{"formula": "Rh", "sg": "Fm-3m", "xc": "DFT (r2SCAN)", "density [g/cm³]": 12.46, "energy above competing phases [meV/atom]": 0, "cohesive energy [eV/atom]": 5.44, "states at Fermi level [per eV per atom]": 1.24, "lab value": "density = 12.41 g/cm³ (wrought metal), cohesive energy = 5.752 eV per atom (0 K)"}
{"formula": "La₅CS₄", "sg": "I4/m", "xc": "r2SCAN+rVV10", "density [g/cm³]": 5.64, "energy above competing phases [meV/atom]": 13, "cohesive energy [eV/atom]": 6.13, "states at Fermi level [per eV per atom]": 0.41}
{"formula": "RbTlO", "sg": "C2/m", "xc": "r2SCAN+rVV10", "density [g/cm³]": 6.82, "energy above competing phases [meV/atom]": -104, "cohesive energy [eV/atom]": 3.12}
{"formula": "YPdCd₂", "sg": "Cmcm", "xc": "DFT (r2SCAN)", "density [g/cm³]": 8.10, "energy above competing phases [meV/atom]": -20, "cohesive energy [eV/atom]": 3.18, "states at Fermi level [per eV per atom]": 0.40}
{"formula": "Pb₂GeS₄", "sg": "P2₁/c", "xc": "DFT (r2SCAN)", "density [g/cm³]": 5.49, "energy above competing phases [meV/atom]": -8, "cohesive energy [eV/atom]": 3.62}
{"formula": "Hf2FeSi2", "sg": "C2/m", "xc": "DFT (r2SCAN)", "density [g/cm³]": 9.95, "energy above competing phases [meV/atom]": 8, "cohesive energy [eV/atom]": 6.09, "states at Fermi level [per eV per atom]": 0.45}
{"formula": "Sr₂La₂O₅", "sg": "Cmce", "xc": "r2SCAN+rVV10", "density [g/cm³]": 6.24, "energy above competing phases [meV/atom]": 52, "cohesive energy [eV/atom]": 6.33}
{"formula": "Hg₃Te₂S", "sg": "Cc", "xc": "r2SCAN+rVV10", "density [g/cm³]": 7.84, "energy above competing phases [meV/atom]": 27, "cohesive energy [eV/atom]": 1.88, "states at Fermi level [per eV per atom]": 0.01}
{"formula": "NaB₆", "sg": "Pm-3m", "xc": "DFT (r2SCAN)", "density [g/cm³]": 2.04, "energy above competing phases [meV/atom]": 37, "cohesive energy [eV/atom]": 5.52, "states at Fermi level [per eV per atom]": 0.15, "lab value": "NaB6 (phase not stated): density = 2.12 g/cm³ (300 K, pycnometric)"}
{"formula": "CaNi₄Zn", "sg": "Cmmm", "xc": "DFT (r2SCAN)", "density [g/cm³]": 6.79, "energy above competing phases [meV/atom]": -3, "cohesive energy [eV/atom]": 3.86, "states at Fermi level [per eV per atom]": 0.73}
{"formula": "CsCl-type NiGa", "xc": "DFT (r2SCAN)", "density [g/cm³]": 8.95, "energy above competing phases [meV/atom]": 45, "cohesive energy [eV/atom]": 4.09, "states at Fermi level [per eV per atom]": 0.40}
{"formula": "BaAlBO₄", "sg": "Cm", "xc": "DFT (r2SCAN)", "density [g/cm³]": 4.19, "energy above competing phases [meV/atom]": 26, "cohesive energy [eV/atom]": 6.40}
{"formula": "orthorhombic CaTiO3", "sg": "Pnma", "xc": "DFT (r2SCAN)", "density [g/cm³]": 4.05, "energy above competing phases [meV/atom]": -32, "cohesive energy [eV/atom]": 6.51, "lab value": "density = 4.05 g/cm³"}
{"formula": "MoFeB", "sg": "Pnma", "xc": "DFT (r2SCAN)", "density [g/cm³]": 8.57, "energy above competing phases [meV/atom]": 44, "cohesive energy [eV/atom]": 5.83, "states at Fermi level [per eV per atom]": 0.50}
{"formula": "tetraboron carbide", "sg": "Cm", "xc": "DFT (r2SCAN)", "density [g/cm³]": 2.54, "energy above competing phases [meV/atom]": -41, "cohesive energy [eV/atom]": 6.58, "lab value": "B4C (R-3m): density = 2.54 g/cm³ (pycnometric), cohesive energy = 3020 kJ/mol"}
{"formula": "CuZn₂AlS₄", "sg": "I-42m", "xc": "DFT (r2SCAN)", "density [g/cm³]": 3.83, "energy above competing phases [meV/atom]": 1, "cohesive energy [eV/atom]": 3.76}
{"formula": "Zr₆Sn₂O", "sg": "P4/mnc", "xc": "DFT (r2SCAN)", "density [g/cm³]": 7.36, "energy above competing phases [meV/atom]": 120, "cohesive energy [eV/atom]": 5.76, "states at Fermi level [per eV per atom]": 0.54}
{"formula": "Sc₂O₂(SeO₃)", "sg": "P2₁/c", "xc": "DFT (r2SCAN)", "density [g/cm³]": 3.84, "energy above competing phases [meV/atom]": -14, "cohesive energy [eV/atom]": 5.85}
{"formula": "Ca₃GaO", "sg": "Pm-3m", "xc": "r2SCAN+rVV10", "density [g/cm³]": 3.18, "energy above competing phases [meV/atom]": 11, "cohesive energy [eV/atom]": 4.05, "states at Fermi level [per eV per atom]": 0.31}
{"formula": "Sr₁₆ZnCr₇Sb₈O₄₈", "sg": "I4/m", "xc": "r2SCAN+U", "density [g/cm³]": 6.05, "energy above competing phases [meV/atom]": 6, "states at Fermi level [per eV per atom]": 0.18}
{"formula": "LiIn₃As₂S₂", "sg": "P-4m2", "xc": "DFT (r2SCAN)", "density [g/cm³]": 4.59, "energy above competing phases [meV/atom]": 25, "cohesive energy [eV/atom]": 3.29}
{"formula": "CaPt₅As", "sg": "R-3", "xc": "DFT (r2SCAN)", "density [g/cm³]": 14.90, "energy above competing phases [meV/atom]": 24, "cohesive energy [eV/atom]": 5.35, "states at Fermi level [per eV per atom]": 0.55}
{"formula": "MgAl₁₀O₁₆", "sg": "Cm", "xc": "DFT (r2SCAN)", "density [g/cm³]": 3.66, "energy above competing phases [meV/atom]": 56, "cohesive energy [eV/atom]": 6.32}
{"formula": "Lu2WO6", "sg": "P2/c", "xc": "DFT (r2SCAN)", "density [g/cm³]": 9.75, "energy above competing phases [meV/atom]": -48, "cohesive energy [eV/atom]": 7.02}